Simulation summary

1. rhombohedral SrIrGe2 (strontium iridium germanide) (No. 166): DFT-PBEsol K_0 85 GPa